Crystal; Space group; System; Method; Remark; Result
Mg4ZnO5; Immm; -; rigid-ion Morse (force field); -; lowest zone-centre optic mode frequency (negative when imaginary) 158.7 cm⁻¹
ZrPtSi2; Pmc21; -; DFT (PBEsol); -; lowest zone-centre optic mode frequency (negative when imaginary) -39.53 cm⁻¹
VW2N3; Amm2, orthorhombic; -; DFT (PBE); -; lowest zone-centre optic mode frequency (negative when imaginary) 107.0 cm⁻¹
PtCdPb; P4/nmm, tetragonal; -; DFT (PBE); -; lowest zone-centre optic mode frequency (negative when imaginary) 54.52 cm⁻¹
InGaSeTe; Cm; -; PET-OMAD-S+D3(BJ) (machine-learned potential); doubtful: it relaxed to a cell whose proportions differ from the given one's by over 8%; lowest zone-centre optic mode frequency (negative when imaginary) 55.10 cm⁻¹
NbSiC2; R3m, rhombohedral; -; DFT (PBEsol); -; lowest zone-centre optic mode frequency (negative when imaginary) 136.8 cm⁻¹
PtNiGeSi; Pmn2_1, orthorhombic; -; DFT (PBEsol); -; lowest zone-centre optic mode frequency (negative when imaginary) 74.43 cm⁻¹
Bi2Sb2Te5Se; Cm; -; MACE-MPA-0 (machine-learned potential); -; lowest zone-centre optic mode frequency (negative when imaginary) 37.76 cm⁻¹
ThCu2Ge2; I4/mmm, tetragonal; -; DFT (PBEsol); -; lowest zone-centre optic mode frequency (negative when imaginary) -40.77 cm⁻¹
NbMo5; Cmmm, orthorhombic; -; PET-OMAD-S (machine-learned potential); -; lowest zone-centre optic mode frequency (negative when imaginary) 141.2 cm⁻¹
CdMnTe2; P-3m1, trigonal; -; DFT-LDA; -; lowest zone-centre optic mode frequency (negative when imaginary) 70.93 cm⁻¹
HfTi2N3; P-3m1, trigonal; -; PET-OMAD-S (machine-learned potential); -; lowest zone-centre optic mode frequency (negative when imaginary) 139.7 cm⁻¹
PdNi5; C2/m, monoclinic; -; PET-OMat-S (machine-learned potential); -; lowest zone-centre optic mode frequency (negative when imaginary) 96.84 cm⁻¹
KNa2Cl3; Immm; -; DFT (PBEsol); -; lowest zone-centre optic mode frequency (negative when imaginary) 70.41 cm⁻¹
HfTiC; Cmmm, orthorhombic; -; MACE-MPA-0 (machine-learned potential); -; lowest zone-centre optic mode frequency (negative when imaginary) 55.32 cm⁻¹
Co2Ni2Cu; Immm; -; EAM (force field); -; lowest zone-centre optic mode frequency (negative when imaginary) 103.3 cm⁻¹
BiInSe3; C2/m, monoclinic; -; PET-OMat-S+D3(BJ) (machine-learned potential); -; lowest zone-centre optic mode frequency (negative when imaginary) 41.14 cm⁻¹
Sn4S7Se; Pm; -; PET-MAD-S 1.6+D3(BJ) (machine-learned potential); -; lowest zone-centre optic mode frequency (negative when imaginary) 67.77 cm⁻¹
Mo2AsP; Pmc2_1, orthorhombic; -; DFT (PBE); -; lowest zone-centre optic mode frequency (negative when imaginary) 135.3 cm⁻¹
KLaTi2O6; I-42m; -; DFT (PBEsol); -; "lowest zone-centre optic mode frequency (negative when imaginary) -38.35 cm⁻¹; average high-frequency dielectric constant 6.652; long-wavelength index of refraction (isotropic average) 2.579"
CdHgZnS3; P3m1; -; Stillinger-Weber (force field); -; lowest zone-centre optic mode frequency (negative when imaginary) 62.80 cm⁻¹
Cd3HgS2Se2; Cm; -; PET-OMAD-S+D3(BJ) (machine-learned potential); -; lowest zone-centre optic mode frequency (negative when imaginary) 16.97 cm⁻¹
WRuO4; Cmmm, orthorhombic; -; DFT (PBEsol); -; lowest zone-centre optic mode frequency (negative when imaginary) 129.3 cm⁻¹
Cd2AsCl; P3m1, trigonal; -; PET-MAD-S 1.6 (machine-learned potential); -; lowest zone-centre optic mode frequency (negative when imaginary) 34.49 cm⁻¹
PtS2; P-3m1, trigonal; two-dimensional structure, 3L; PET-OMat-S+D3(BJ) (machine-learned potential); -; lowest zone-centre optic mode frequency (negative when imaginary) 25.16 cm⁻¹
Pb2ZrTiO6; Amm2, orthorhombic; -; MACE-MPA-0 (machine-learned potential); -; lowest zone-centre optic mode frequency (negative when imaginary) 36.83 cm⁻¹
In2Ga3As4Sb; Cm, monoclinic; -; PET-OMat-S (machine-learned potential); -; lowest zone-centre optic mode frequency (negative when imaginary) 48.19 cm⁻¹
InGa5P6; Cm, monoclinic; -; DFT (PBEsol); -; lowest zone-centre optic mode frequency (negative when imaginary) 70.76 cm⁻¹
TlSbPBr; R3m; -; PET-OMat-S (machine-learned potential); -; lowest zone-centre optic mode frequency (negative when imaginary) 34.53 cm⁻¹
graphite (C); P63/mmc; sheet, 2 layers; DFT-LDA; -; lowest zone-centre optic mode frequency (negative when imaginary) 33.33 cm⁻¹
K5Cl3Br2; Immm, orthorhombic; -; DFT (PBEsol); -; lowest zone-centre optic mode frequency (negative when imaginary) 46.44 cm⁻¹
ScAlO3; R3c, rhombohedral; -; DFT (PBE); -; lowest zone-centre optic mode frequency (negative when imaginary) 227.3 cm⁻¹